Calculations on Li2Ca(CO3)2 in No. 148 with r2SCAN+rVV10 yield a volume of 10.4 Å³ per atom. With r²SCAN, we obtain for Zr3BN in No. 63 a volume of 15.0 Å³ per atom. Calculations on Li10Se4S in R-3m with r2SCAN shifted to the HSE06 gap yield an onset of direct absorption at 1 per μm of 4.56 eV, a calculated onset above band gap of 0.74 eV, an onset of direct absorption at 10 per μm of 5.23 eV, a direct absorption at 589 nm of 0.00 per μm and an efficiency of an ideal solar cell 0.5 μm thick by direct absorption of 0.0 %. Calculations on Cs4RbReO6 in No. 12 with r²SCAN yield an electron mass (at 14° from [101]) of 0.73 m_e, an electron mass (along b) of 0.92 m_e and an electron mass (at 12° from [10−1]) of 1.3 m_e.